compound	symmetry	case	method	remark	result
WBO4	I-4	-	r²SCAN-L	-	reflectivity at 589 nm 9.105 %; n(589 nm) 1.858; imaginary part of the refractive index at 589 nm 0.088; n(193 nm) 1.591; imaginary part of the refractive index at 193 nm 0.939
NO2Tl	P3_121, No. 152	-1.2% biaxial strain in the (0001) plane	SG4	-	mean atomic volume 16 Å³ per atom
Mo2Ag3Co3	Amm2	-	DFT-PBEsol	-	net magnetic moment μ 0.0 μB/atom
Ag2Au2Pt	Cm, No. 8	-	DFT-r2SCAN	-	mass per unit volume 15.83 g/cm^3; nearest-neighbor distance averaged over all atoms 2.854 Å; a-axis lattice constant 9.065 Å; b lattice parameter 4.097 Å; unit-cell parameter c 6.402 Å; conventional-cell β 134.8 deg
CrO8SSe	Cm, No. 8	-	PBEsol+SOC	-	net magnetic moment μ 0.2 μB/atom
Cl3CoIMn	P1, No. 1	-	DFT-HSE06	not the ground state	net magnetic moment μ 1.3 μB/atom
O19Ta7Y	P-6c2, No. 188	+1.5% biaxial strain in the (0001) plane	DFT-r2SCAN	-	E(ε) − E(0) 7.559 meV/atom; average in-plane stress (σxx + σyy)/2 (tensile > 0) 6.262 GPa
Ni5Sc4Y	P4/mmm, No. 123	-	DFT (LDA)	doubtful	near-Fermi-level density of states (DOS, window half-width ≈ 0.2 eV) 0.630 states/eV per atom
Ac2O4Zn	I4/mmm, No. 139	-	DFT-PBEsol	-	incompressibility 147 GPa
ordered K0.5Na0.5SrCl3	R3, No. 146	-2.4% biaxial strain in the (10-10) plane	mBJ	-	computed lowest direct bandgap 8.081 eV
AsBa2F2Mg2Sb	P4mm, No. 99	-	DFT-PBEsol	without LO-TO splitting	highest phonon wavenumber at q = 0 (without LO–TO splitting) 300 cm-1
Cd2Hg4S3Se3	P3m1, No. 156	-	DFT-r2SCAN	-	lowest optical phonon frequency at Γ (imaginary shown as negative) 16.12 cm-1
CsO4Rb2Re	I-4, No. 82	-	GW (G0W0@r²SCAN)	-	computed energy band gap 4.4 eV
LiBi	P63/mmc	-	MS2	-	mean Fermi velocity ⟨vF⟩ 6.732 10⁵ m/s
C2FeY	P4/nmm, No. 129	-	DFT-r2SCAN	doubtful	Hill-averaged shear modulus GH 88.51 GPa; Young's modulus (Voigt–Reuss–Hill average) 219.0 GPa; elastic stiffness constant C11 243.3 GPa; elastic stiffness constant C12 147.8 GPa; elastic stiffness constant C13 35.99 GPa; elastic stiffness constant C33 324.0 GPa
Cl6Na2Pd	R-3, No. 148	-	PBEsol+DMFT	-	largest long-lived d-shell local moment in the paramagnetic state 0.033 μ_B; max. d-shell μ_inst 1.069 μ_B